Simulation summary

Q: What does optB88-vdW give for PbSnGeSi3N8 (Pm) (-1% (001) biaxial strain)?
A: The computed band gap is 1.17 eV.

Q: What does GGA-PBEsol give for PdNi4 (Immm)?
A: The computed band gap is 0.00 eV.

Q: What does DFT-LDA give for Si2CO6 (C2) (uniaxial [010] strain of +1.2%)?
A: The computed band gap is 6.22 eV.

Q: What does GGA-PBEsol give for Sr2SbVO6 (P4/mmm)?
A: The computed band gap is 0.00 eV.